We ran DFT (LDA) on the (10-10) surface of YGa3Al2 in P-3m1 (7.8 Å film) (remark: doubtful: it includes the strain energy of another functional's geometry) and found that its surface formation energy is 1.15 J m-2.